DFT results

r²SCAN+rVV10 predicts that a surface O atom (bonded to 3 Y; 0.3 Å below the surface's top heavy atom) of fluorinated bixbyite Y2O3(111) surface (9.3 F/nm²) (remark: one of several forms of this termination) has a shortest O–Y bond of 2.16 Å and a longest O-Y bond distance of 2.22 Å.